Computed values

YAgSb (F-43m) | Meep, on r2SCAN+rVV10 | contrast for dense lines and spaces on the mask: 93.2 % | two-pitch best-focus delta of the mask: 12.5 nm